First-principles data

According to DFT (LDA), Al5IrNi3Ru in No. 99 (remark: doubtful: it includes the strain energy of another functional's geometry) has a ΔHf of -0.73 eV atom⁻¹.
According to DFT-PBEsol, Al2Co2W in No. 139 has a ΔHf of 0.28 eV atom⁻¹.
According to DFT (LDA), C2H6N4S2 in No. 14 (remark: doubtful: it includes the strain energy of another functional's geometry) has a ΔHf of -0.27 eV atom⁻¹.
According to DFT (LDA), AuNi2 in No. 164 has a ΔHf of 0.25 eV atom⁻¹.